DFT results

1. monoclinic polymorph of HfO$_2$ (space group P21/c), in-plane lattice fixed to the polar phase's (111) plane at 0% biaxial strain, most stable orientation of this phase: r²SCAN+rVV10 (remark: the monoclinic phase is strongly distorted) mean q$_B$(Hf) 2.73 e, mean q$_B$(O) -1.37 e
2. Hf$_{0.5}$Zr$_{0.5}$O$_2$ in the orthorhombic Pbcn structure, lattice-matched to the polar phase's (001) plane under -2% biaxial strain, own minimum-energy orientation, cation disorder from a single Hf$_{16}$Zr$_{16}$O$_{64}$ SQS: r²SCAN+rVV10 mean q$_B$(Hf) 2.73 e, mean q$_B$(Zr) 2.70 e, mean q$_B$(O) -1.36 e